Q: What does PBEsol+D3(BJ) give for Mg4S2SeTe (Pm) (remark: doubtful)?
A: The hole mass (harmonic mean over directions) is 0.546 m_e.

Q: What does HSE06+BSE give for BaSrCaB2O6 (Cm)?
A: The refractive index at 589 nm with excitons is 1.882.

Task: estimate the WC result for ordered CuGa₀.₅In₁.₅ (P-4m2, tetragonal).
Answer: volume 19.4 Å³ per atom

Q: What does WC give for AlAgSe₂ (P-4m2, tetragonal) ((001)-plane biaxial strain: +0.75%)?
A: The calculated smallest direct gap is 0.634 eV.
In the lab, unstrained AlAgSe2 (chalcopyrite, I-42d) shows a band gap of 2.55 eV.

Q: What does PBEsol+DMFT give for RuCrZrTa (P4mm, tetragonal)?
A: The largest lasting moment of a d shell in the paramagnet is 0.544 μB, the largest instantaneous moment of a d shell is 2.003 μB and the mass enhancement of the quasiparticles is 1.378.

Q: What does TM give for ZrNbSb (I4/mmm)?
A: The volume is 20.8 Å³ per atom.

Q: What does BEEF-vdW give for ordered MoGe₀.₅Si₁.₅ (P4mm, tetragonal)?
A: The calculated band gap is 0.00 eV.

Task: estimate the MEAM (force field) result for NiMn₂Cr (P4/mmm, tetragonal) (ε_[100] = +1.5%, uniaxial).
Answer: volume 12.0 Å³ per atom

Q: What does PBEsol give for Sc₂MgSiO₆ (R3, rhombohedral)?
A: The bulk modulus is 167 GPa.

Task: estimate the PBEsol result for GaIr₃V₂ (P4/mmm, tetragonal) (remark: without LO-TO splitting).
Answer: highest zone-center phonon frequency 320 cm⁻¹

Task: estimate the PET-OMAD-S (machine-learned potential) result for Ni2Sn3 (P63/mmc).
Answer: shear modulus (Hill average) 45.75 GPa, Young's modulus (Hill average) 119.4 GPa, elastic constant C11 153.6 GPa, elastic constant C12 82.38 GPa, elastic constant C13 70.43 GPa and elastic constant C33 163.1 GPa

Task: estimate the PBEsol result for Zr4AgCu (Cmmm).
Answer: volume 19.7 Å³ per atom

Task: estimate the PBEsol result for ordered Mg₀.₂₅Zn₀.₇₅O (Pmm2, orthorhombic).
Answer: volume 11.8 Å³ per atom

Q: What does PET-MAD-S 1.6 (machine-learned potential) give for SnInNaF₆ (P312, trigonal)?
A: The lowest optical phonon at the zone centre (negative if imaginary) is 45.32 cm⁻¹.

Q: What does HSE06 give for ordered BaS₀.₇₅Se₀.₂₅ (Pm-3m, cubic) (at the lattice parameters of Sr₄S₃Se)?
A: The calculated smallest direct gap is 2.551 eV.

Q: What does r2SCAN give for InGa2Al3As6 (P3m1) (+4.5% biaxial strain in the (0001) plane, other dimensions held)?
A: The calculated band gap is 0.60 eV.

Q: What does r2SCAN give for CdCa₂H₆ (Fm-3m, cubic) (remark: doubtful)?
A: The static dielectric constant is 155.6.

Q: What does PBEsol give for ordered Mg₀.₂Zn₀.₈S₀.₂Se₀.₈ (I-4m2, tetragonal) (ε_[001] = -2%, uniaxial)?
A: The volume is 22.3 Å³ per atom.

Q: What does r2SCAN give for ordered Cd₀.₁₂₅Zn₀.₈₇₅Te (P3m1, trigonal)?
A: The hole mass (harmonic mean over directions) is 0.378 m_e.

Task: estimate the r2SCAN+D3(BJ) result for KFrF₂ (R-3m, rhombohedral) (remark: doubtful).
Answer: hole mass (harmonic mean over directions) 3.209 m_e

Task: estimate the HSE06 result for Al₆PAs₂Sb₃ (P3m1, trigonal) (under biaxial strain of +1.5% in the (0001) plane, other dimensions fixed).
Answer: calculated smallest direct gap 0.907 eV

Task: estimate the rMS-RPBEl result for Sn₄InCo (P4/mmm, tetragonal) (at the lattice parameters of CoAuSn₄) (remark: doubtful).
Answer: density of states within about 0.2 eV of the Fermi level 0.506 states/eV per atom

Task: estimate the PBEsol result for InSnBi (F-43m).
Answer: calculated band gap 0.00 eV

Task: estimate the r2SCAN+SOC result for ordered Ta₀.₂₅Nb₀.₇₅Mo (Pmmm, orthorhombic) ([010] axis strained by +1.6%, remaining dimensions unchanged).
Answer: density of states within about 0.2 eV of the Fermi level 0.605 states/eV per atom, energy relative to the unstrained cell 4.236 meV/atom and uniaxial stress, positive in tension 4.878 GPa

Q: What does PBEsol give for Ag2InAlTe4 (I-4)?
A: The lowest optical phonon at the zone centre (negative if imaginary) is 30.98 cm⁻¹.

Task: estimate the PBEsol result for RhAgCaH₆ (F-43m, cubic).
Answer: elastic constant C44 36.03 GPa, Poisson's ratio (Hill average) 0.283, longitudinal speed of sound in a polycrystal 4.571 km/s, transverse speed of sound in a polycrystal 2.512 km/s and elastic Debye temperature 398.7 K

Task: estimate the rVV10 result for BaAs₂O₄ (R-3m, rhombohedral) (remark: without LO-TO splitting).
Answer: highest zone-center phonon frequency 773 cm⁻¹

Task: estimate the r2SCAN+D3(BJ) result for Ta2SnVS8 (Pmm2).
Answer: volume 20.2 Å³ per atom

Q: What does PET-MAD-S 1.6+D3(BJ) (machine-learned potential) give for Cu₂SiO₃ (Cmc2₁, orthorhombic) ((100)-plane biaxial strain: +1.6%)?
A: The energy relative to the unstrained cell is 4.641 meV/atom and the mean in-plane stress, positive in tension is 4.465 GPa.

Task: estimate the LDA result for ordered Cd₀.₄Hg₀.₄Zn₀.₂Te (Cm, monoclinic).
Answer: volume 32.3 Å³ per atom

Q: What does AFQMC give for ordered Na₀.₅Li₀.₅BeP (P-3m1, trigonal)?
A: The cohesive energy is 3.427 eV/atom.

Task: estimate the PET-OMat-S (machine-learned potential) result for AgNiTi₂ (P4mm, tetragonal).
Answer: bulk modulus 120 GPa